DFT results

chalcopyrite copper gallium selenide by DFT-r2SCAN -> occupation n_3d per Cu atom 9.8, occupied Cu 3d band centre relative to the VBM -1.88 eV, occupation n_4s per Ga atom 1.1, occupied Ga 4s band centre relative to the VBM -7.92 eV, occupation n_4p per Ga atom 1.7, occupation n_4p per Se atom 4.6
NaBeCrSe3 in Cmcm by DFT-r2SCAN -> electron band mass 1.10 m_0
Li4PaS4 in C2/m by r²SCAN shifted to the HSE06 gap -> RI at 589 nm (vibration direction 27° from a) 1.94, principal refractive index at 589 nm (axis inclined 62° to c) 2.04, refractive index along the b axis at 589 nm 2.07
TaRh6Pt2 in C2/m by DFT-r2SCAN -> interband ε2 averaged over 800–2500 nm 97
LaCo2Cu in Pmmn by DFT-r2SCAN -> net spin moment 0.00 Bohr magnetons per atom
Sc6Ir5Cu in Immm by DFT-r2SCAN -> ε″ (interband, 3 eV) 7.1, ε″ (interband, 5 eV) 17
MoFe4Cu in F-43m by DFT-r2SCAN -> ratio of absorption cross-section to particle volume for a small sphere suspended in water at wavelengths of 400 to 700 nm 10 μm²/μm³, ratio of absorption cross-section to particle volume for a small sphere suspended in water at wavelengths of 700 to 1350 nm 3.8 μm²/μm³
SrLa8Co2 in C2/m by DFT-r2SCAN -> Co quadrupolar coupling constant CQ (absolute value) 105 MHz, highest zero-field quadrupole resonance frequency of the Co nuclei 22.6 MHz
ScTaRh2 in P4/mmm by DFT-r2SCAN -> density of electronic states at εF 0.83 per eV per atom
K2ZnSe2 in Ibam by r²SCAN+rVV10 -> formation energy -1.23 eV per atom
La2ZnSi2 in P4/mbm by DFT-r2SCAN -> Si–Si nearest-neighbor distance 2.38 angstrom, nearest-neighbour bond length d(Zn–Si) 2.94 angstrom, nearest-neighbour bond length d(La–Si) 3.09 angstrom
YPtAl5 in P4/mmm by DFT-r2SCAN -> calculated fundamental gap including spin–orbit effects 0.00 eV